First-principles data

| Formula | Method | Remark | Hopping barrier along the easiest diffusion direction [eV] |
|---|---|---|---|
| single Mo adatom on 2 ML pseudomorphic Pd/Mo(110) | RPBE | not checked against measurements; the adatom is metastable, as it's lower once it enters or rearranges the surface; it may sink or react before it hops; the adatom is partly embedded, or the surface buckles under it; the added element's arrangement is assumed | 0.652 |